Computed values

Formula & Symmetry & Case & Functional & Remark & Result \\
\hline
Sc$_3$S$_2$N & Immm & - & GGA-PBE & - & formation enthalpy -1.8 eV atom⁻¹ \\
GaAl$_5$ & C2/m & - & GGA-PBE & doubtful: it includes the strain energy of another functional's geometry & formation enthalpy 0.0 eV atom⁻¹ \\
TaNbAl6 & C2/m & Sn substituting for Al (site 3 of 7), 8.33% Sn & GGA-PBEsol & - & average DOS within approximately ±0.4 eV of the Fermi level 0.248 states/eV per atom \\
Cs$_2$HfCl$_6$ & Fm$\bar{3}$m & tellurium-on-chlorine substitution, 1 in every 24 substituted & HSE & - & net spin magnetisation per cell 1 μB; maximum atom-resolved spin moment 0.476 μB \\